Within PBEsol on HSE06 geometries, a substitutional boron impurity at the silicon site complexed with a substitutional boron impurity at the carbon site (BSi–BC) in 3C-SiC in F-43m, cubic (3C polytype, charge state +1, S = 1/2, approximately Cs symmetry) (remark: probably depends on the cell's size) is found to have a net spin on all the B atoms of 0.19 electrons, a net spin on all the C atoms of 0.64 electrons and a net spin on all the Si atoms of 0.16 electrons. A substitutional silicon impurity at the boron site complexed with a substitutional beryllium impurity at the boron site (SiB–BeB) in hexagonal BN (q=-1, S=1/2, approx. C1, expt. lattice) was studied in r²SCAN on HSE06 geometries (remark: this charge is never the stable one), where its net spin on all the B atoms equals 0.12 electrons, its net spin on all the Be atoms equals 0.00 electrons, its net spin on all the N atoms equals 0.32 electrons and its net spin on all the Si atoms equals 0.56 electrons. An oxygen monovacancy complexed with a substitutional boron impurity at the magnesium site (VO–BMg) in periclase (MgO) (Q = 0, S = 1/2, point group ~Cs) was studied in HSE06, where its net spin on all the B atoms equals 0.50 electrons, its net spin on all the Mg atoms equals 0.27 electrons and its net spin on all the O atoms equals 0.23 electrons.